PET-OMat-S (machine-learned potential) gives CoCuSb (F-43m) a lowest optical-branch frequency at the BZ center (negative for an imaginary mode) of 151.1 cm^-1.
PBEsol gives ordered Cs₀.₅K₀.₅GaPb (P4mm) an E_f of -0.14 eV per atom.
PET-OMat-S (machine-learned potential) predicts that Te1 Zr2 (P6₃/mmc) (at the lattice parameters of Ti₂Te) has an elastic stiffness c44 of 92.76 GPa, a Poisson's ratio (Voigt–Reuss–Hill average) of 0.358, a vL (polycrystal) of 5.668 km/s, a vt (polycrystal) of 2.663 km/s and a Debye temperature ΘD from the average sound velocity of 327.3 K.
PET-OMat-S (machine-learned potential) gives Ag1 Mg1 S4 Zn2 (Ama2) a bulk modulus B of 61 GPa.